Calculated properties

r²SCAN predicts that Sr2Cu4SnGe3 (No. 115) has a G-modulus of 40.1 GPa, a Young's modulus E of 103 GPa, a Poisson ratio (ν) of 0.28, a ρ of 6.60 g cm⁻³, a modulus of hydrostatic compression of 76.9 GPa and a Ranganathan–Ostoja-Starzewski anisotropy index of 0.11.
r²SCAN predicts that TiTa2Mn3 (P4/mmm) has an elastic constant C11 of 429 GPa, an elastic constant C12 of 123 GPa, an elastic constant C13 of 114 GPa, an elastic constant C33 of 426 GPa, an elastic constant C44 of 70.0 GPa and an elastic constant C66 of 74.7 GPa.